LaNb(PO4)2(SO4) [Cc]; r²SCAN; mh at 2° to [001]: 1.9 m0; hole effective mass at 2° from the normal to the bc plane: 20 m0; mh* along b: 33 m0
SSe [C2, #5]; r2SCAN+rVV10; formation enthalpy: 0.06 eV atom⁻¹
AlPSSe3 [P1, #1]; r2SCAN+rVV10; C45: -0.9 GPa; C46: -0.3 GPa; C56: -1.6 GPa
Ni2AgSi4 [R-3m]; r²SCAN; reflectance at 450 nm: 49 %; reflectance at 550 nm: 48 %; reflectance at 633 nm: 46 %; reflectance at 650 nm: 45 %
barium copper mercury fluoride (BaCuHg2F8) [P-1, #2]; r²SCAN; Cu spin moment magnitude (with SOC): 0.74 μB
Br2Cl2H2 [P-1, #2]; r2SCAN+rVV10; Bader volume averaged over H sites: 4.2 Å3; Bader volume averaged over Br sites: 32.7 Å3; Bader volume averaged over Cl sites: 31.7 Å3
silver ruthenium oxide (AgRuO3) [R-3, #148], 99Ru Mössbauer spectrum; r²SCAN; Ru isomer shift δ (vs. Ru metal): -0.04 mm/s; eQV_zz(Ru): 0.46 mm/s; Vzz at the Ru nucleus: 5.96 ×10²¹ V/m²; EFG asymmetry parameter η at the Ru site: 0.00
intermetallic Sc4MgIr5 [P4/mmm, #123]; r²SCAN; interband part of Im ε(ω) at a photon energy of 3 eV: 7.3; interband part of Im ε(ω) at a photon energy of 5 eV: 17
CFSSc3 [P2_1/m, #11]; HSE; largest magnitude of the magnetisation integrated over one Sc-centred atomic sphere: 0.10 μB
intermetallic Hf2PdAu3 [P4mm, #99]; r²SCAN; NN Hf–Au separation: 2.82 Å; NN Pd–Au separation: 2.84 Å
sodium palladium silicide (NaPd3Si2) [Imm2, #44]; r²SCAN; bulk modulus B0: 115 GPa
barium indium gallium germanide (Ba2InGa4Ge3) [P-4m2, #115]; r²SCAN; Bader volume averaged over Ba sites: 26.7 Å3; Bader volume averaged over In sites: 25.4 Å3; Bader volume averaged over Ga sites: 20.9 Å3; Bader volume averaged over Ge sites: 25.4 Å3